{"compound": "ordered InTe0.5S0.5", "space_group": "Ima2", "system": "at p = 1 GPa", "method": "PBEsol", "volume per atom [Å³/atom]": 26.8}
{"compound": "Fe3Co2Ni", "space_group": "P4/mmm", "system": "+0.5% biaxial strain in the (100) plane", "method": "PBE", "volume per atom [Å³/atom]": 11.6}
{"compound": "BeHgF3", "space_group": "Pm-3m", "method": "PBEsol", "volume per atom [Å³/atom]": 10.5}
{"compound": "CaLaInO4", "space_group": "I4mm", "method": "MACE-MPA-0 (machine-learned potential)", "volume per atom [Å³/atom]": 15.2}